Calculated properties

At the scalar-relativistic Hartree-Fock level, an isolated pair of neutral As and Rh atoms (lowest electronic state found, relative to the separate atoms) (remark: not checked against measurements) shows an interaction energy (0.7 Å apart) of 688.3 eV, an interaction energy (0.8 Å apart) of 424.6 eV, an interaction energy (0.9 Å apart) of 268.4 eV, an interaction energy (1 Å apart) of 170.6 eV, an interaction energy (1.1 Å apart) of 107.1 eV and an interaction energy (1.2 Å apart) of 66.92 eV.
At the rev-vdW-DF2 level, the reaction SiF3* → SiF2* + F* on Mo(111) (remark: this method missed its lab check) shows an activation barrier from the adsorbed reactant of 0.51 eV.
According to r²SCAN, a gallium atom occupying a hafnium lattice site neighboring the hydrogen interstitial in Hf1 O4 Zr1 [Pc] (polar orthorhombic phase, Hf and Zr in alternate (001) planes, charge 0) (remark: such values missed their lab check) has an initial-state O 1s binding-energy shift from the perfect crystal (one atom 1.2 Å from the defect's centre) of 1.33 eV, an initial-state O 1s binding-energy shift from the perfect crystal (one atom 2.1 Å from the defect's centre, the lower in value of 2 sorts there) of -0.36 eV, an initial-state O 1s binding-energy shift from the perfect crystal (one atom 2.1 Å from the defect's centre, the higher in value of 2 sorts there) of -0.08 eV, an initial-state O 1s binding-energy shift from the perfect crystal (one atom 2.5 Å from the defect's centre, the lower in value of 2 sorts there) of -0.17 eV, an initial-state O 1s binding-energy shift from the perfect crystal (one atom 2.5 Å from the defect's centre, the higher in value of 2 sorts there) of -0.05 eV and an initial-state O 1s binding-energy shift from the perfect crystal (one atom 2.6 Å from the defect's centre) of 0.00 eV.
According to transition-state theory with Eckart tunneling on CCSD(T)//ωB97X-D3(BJ), ZrF<sub>4</sub> + N<sub>2</sub>H<sub>4</sub> → Zr(NH<sub>2</sub>NH)F<sub>3</sub> + HF (gas-phase protonolysis) (remark: the same calculation in ωB97M-V missed its lab check on rates; its basis overbinds saddles with such heavy atoms, so the barrier is probably too low) has a log10 of the rate constant in cm³ molecule⁻¹ s⁻¹ (100 °C, high-pressure limit) of -18.0, a log10 of the rate constant in cm³ molecule⁻¹ s⁻¹ (200 °C, high-pressure limit) of -17.1, a log10 of the rate constant in cm³ molecule⁻¹ s⁻¹ (300 °C, high-pressure limit) of -16.4 and a log10 of the rate constant in cm³ molecule⁻¹ s⁻¹ (400 °C, high-pressure limit) of -16.0.
According to DD-r2SCAN, Pd on Hf's site in monoclinic HfO2 [P21/c] (net spin 0 μB at charge -2 and 1 μB at charge -3) (remark: such values missed their lab check) has a vertical emission energy if radiative (electron capture at charge -2) of 0.48 eV and a vertical photoionization energy (electron release from charge -3) of 3.24 eV.
According to PW6B95-D3(BJ)//ωB97X-D3(BJ), the gas-phase protolysis RhCp(CO)2 + CH3OH → Rh(CH3O)(CO)2 + CpH (remark: the same calculation in ωB97M-V missed its lab check on activation energies; the saddle lies below the separated products) has an activation enthalpy at 298 K (from separated reactants, singlet path) of 109.4 kJ/mol.
At the LAK on r2SCAN geometries level, a Zn atom (bonded to 4 O; 3.73 Å from the defect) at an O vacancy (charge +2; the missing O was bonded to 4 Zn; nearest metals Zn at 2.1 Å, Zn at 2.5 Å, Zn at 2.6 Å, Zn at 2.7 Å and Zn at 3.7 Å) in amorphous In-Zn oxide (In:Zn = 1:5) (remark: such values missed their lab check; a learned potential made the glass; includes a lasting rearrangement of the glass) shows a quadrupole coupling C_Q of ⁶⁷Zn of 22.3 MHz.
According to PBE0-D3(BJ)/SMD//B3LYP-D4, Si–N bond cleavage by H2O, aided by H<sub>2</sub>PO<sub>4</sub>⁻(aq), in the Si(NH<sub>2</sub>)<sub>3</sub>-NH<sub>2</sub> cluster model of silicon nitride (3 further explicit waters, etchant at 1 mol/L, associative path) (remark: this method missed its lab check) has a Gibbs energy of the seventh transition state relative to the separated reactants (Si-N breaks, 25 °C) of -24.1 kJ/mol and a Gibbs energy of the product complex relative to the separated reactants (25 °C) of -82.8 kJ/mol.
At the scalar-relativistic r2SCAN level, an isolated pair of neutral Nb and Ru atoms (lowest electronic state found, head-on collision, by centre-of-mass energy) (remark: not checked against measurements) shows a distance of closest approach (at 1 eV) of 1.604 Å, a distance of closest approach (at 3 eV) of 1.562 Å, a distance of closest approach (at 10 eV) of 1.465 Å, a distance of closest approach (at 30 eV) of 1.317 Å, a distance of closest approach (at 100 eV) of 1.107 Å and a distance of closest approach (at 300 eV) of 0.902 Å.
According to HSE06, a magnesium atom occupying a zirconium lattice site in baddeleyite (ZrO<sub>2</sub>) (charge -2) has a distance from Mg to O (the 4th nearest O) of 2.20 Å, a stretching force constant between Mg and O (the 4th nearest O) of -0.4 eV/Å², a distance from Mg to O (the 5th nearest O) of 2.25 Å, a stretching force constant between Mg and O (the 5th nearest O) of -0.8 eV/Å², a distance from Mg to O (the 6th nearest O) of 2.25 Å and a stretching force constant between Mg and O (the 6th nearest O) of -1.2 eV/Å².
At the B2GP-PLYP-D3(BJ)//ωB97X-D3(BJ) level, the gas-phase dissociative ionization e⁻ + Pt(MeCp)Me3 → Pt(MeCp)Me2 + CH3⁺ + 2 e⁻ (remark: not checked against measurements) shows a thermochemical threshold energy at 0 K of 12.08 eV.
At the scalar-relativistic CCSD(T) level, the lithium–sodium neutral-atom pair in isolation (lowest electronic state found, head-on collision, by centre-of-mass energy) (remark: not checked against measurements) shows a distance of closest approach (at 1000 eV) of 0.1811 Å and a distance of closest approach (at 3000 eV) of 0.0927 Å.
At the r²SCAN level, polar orthorhombic (Pca21) ZrO2 with Y on 12.5% of the cation sites, Ge on 6.25% of the cation sites and compensating vacancies on 3.12% of the O sites (stress-free, one quasi-random Zr26Y4Ge2O62 cell) (remark: not checked against measurements; the polar phase is strongly distorted) shows a mean optical permittivity of 4.78.
At the r²SCAN level, interstitial Na in diamond cubic Si [Fd-3m] (in its lowest form at each charge) shows an isotropic principal value of the elastic dipole (positive if it expands the crystal) (charge +1, Fermi level at the valence band top) of 9.0 eV.
According to RPBE on r2SCAN+rVV10 geometries, one sodium atom on free-standing monolayer 1H-WSe<sub>2</sub> with a vacancy of one tungsten and three of its selenium neighbours (cut from the upper face) (remark: the same calculation in r2SCAN+rVV10 missed its lab check) has a binding energy (at its deepest site, against the free atom, positive if bound) of 1.81 eV, an energy relative to the free atom (at the transition state for passing through) of -0.72 eV, an energy relative to an adatom on the pristine sheet (at its deepest site) of -1.64 eV and an energy relative to an adatom on the pristine sheet (at the transition state for passing through) of -0.54 eV.
According to DD-PBE0, O_i in a-In-Ga-Zn-O (In:Ga:Zn = 1:1:2) (at a site where it rests at charge 0 as a peroxide ion, with O bonded to Ga at 1.94 Å, Zn at 1.98 Å, Zn at 2.24 Å, and O bonded to Zn at 2.09 Å, Zn at 2.22 Å) (remark: a learned potential made the glass; not checked against measurements, and a related check on crystals missed; one site in one model) has a transition level below conduction band (0/-2) of 1.53 eV and a transition level above valence band (0/-2) of 1.92 eV.
According to r2SCAN on HSE06 geometries, Au on Zn's site in wurtzite ZnO [P63mc] (charge +2, spin 1/2, about Cs symmetry, nucleus: O with 1 Au at 2.03 Å and 3 Zn at 2.04 to 2.10 Å, 3.13 Å from the atom with the most spin) (remark: in a test radical the isotropic part was over 25% off the all-electron value) has an isotropic ¹⁷O hyperfine coupling a of -2.96 MHz and an axial ¹⁷O hyperfine coupling b (A∥ = a + 2b) of -3.34 MHz.
According to r2SCAN+rVV10, the band of the antisymmetric deformation of SiH3 bonded to Ge (4 modes per cell) at the reacting site after the step Si2H6(g) → SiH3* + SiH3* (at the two atoms of one dimer (bare Ge and bare Ge)) on otherwise H-terminated Ge(001)-2×1 (2.6 nm² cell) (remark: the product may have lower forms) has a harmonic wavenumber (intensity-weighted mean) of 937 cm-1 and a harmonic wavenumber with D in place of H of 672 cm-1.
At the HSE06 level, Al2 Ca1 Zn2 [I4/mmm] (remark: not checked against measurements) shows a product ρλ of resistivity and mean free path (constant mean free path, along a) of 11.3 ×10⁻¹⁶ Ω m², a product ρλ of resistivity and mean free path (constant mean free path, along c) of 12.5 ×10⁻¹⁶ Ω m² and a product ρλ of resistivity and mean free path (constant mean free path, averaged over directions) of 11.7 ×10⁻¹⁶ Ω m².
At the rev-vdW-DF2 level, CH<sub>3</sub>NH<sub>2</sub>* → CH<sub>3</sub>* + NH<sub>2</sub>* on Si-terminated CoSi<sub>2</sub>(111) shows a C-N distance in the transition state (breaking bond) of 2.37 Å, a magnitude of the transition state's imaginary frequency (rigid slab) of 493 cm-1, a net Bader charge on the adsorbate in the transition state of -0.46 e and a zero-point correction to the forward barrier of -0.22 eV.
At the r²SCAN level, Al1 Au1 Lu1 [P-62m] (r2SCAN structure) shows a mean Fermi velocity of 5.44 ×10⁵ m/s.
According to RPBE//rev-vdW-DF2, NiCp adsorbed on Ni/Si-terminated NiSi(111) (remark: the same calculation in rev-vdW-DF2 missed its lab check) has a formation energy (against Ni(s), CH4(g) and H2(g)) of 5.37 eV.
At the harmonic transition-state theory on rev-vdW-DF2 level, SiH<sub>2</sub>OCH(CH<sub>2</sub>N(CH<sub>3</sub>)<sub>2</sub>)(CH<sub>3</sub>)_ad → dmap_ad + SiH<sub>2</sub>_ad at the (111) surface of NiSi<sub>2</sub> (Si-terminated) (dmap: 1-dimethylamino-2-propoxide) (remark: this method missed its lab check on barriers) shows a log10 of the forward rate constant in s⁻¹ (200 °C) of 5.7, a log10 of the forward rate constant in s⁻¹ (300 °C) of 7.1, a log10 of the forward rate constant in s⁻¹ (400 °C) of 8.1 and a log10 of the backward rate constant in s⁻¹ (300 °C, per site at unit coverages) of 6.6.
At the PBEsol level, an iron atom occupying a gallium lattice site in ZB GaAs (neutral, 5 unpaired electrons) (remark: its small supercell probably lowers the symmetry) shows a distance from Fe to As (the 4 nearest As) of 2.38 Å and a stretching force constant between Fe and As (the 4 nearest As) of 5.8 eV/Å².